DFT results

Tb3Ir2Ge3 (space group Cmcm) | r2SCAN | avg. Im ε_inter for λ from 800 to 2500 nm 28
Nb3CoAl3Ge2 (space group P-62m) | r2SCAN | avg. Im ε_inter for λ from 800 to 2500 nm 40
PrRe2 (space group P6_3/mmc) | r2SCAN | avg. Im ε_inter for λ from 800 to 2500 nm 71
YAuAl3 (space group Pnma) | r2SCAN | avg. Im ε_inter for λ from 800 to 2500 nm 35